DFT-HSE06 run on V3CrMn (C2/c, no. 15), Cd_Mn center, 1-in-6 replacement finished: ΔE_sub = 1.0 eV
HISS run on (0001)-oriented NpBr3 surface (P6_3/m, no. 176), slab thickness = 6.5 Å finished: magnetization M = 1.0 μ_B/atom
MACE-MPA-0 (machine-learned potential) run on WCo3Ni4 (I4/mmm), Mn substituting for Co (next to 4 Co and 8 Ni), 1 in 12 finished: ΔE_sub = -0.3 eV
r2SCAN+rVV10 run on Nb2Pt2S6TeSe (Cm, no. 8) finished: DOS near EF (about ±0.4 eV) = 0.367 states/eV per atom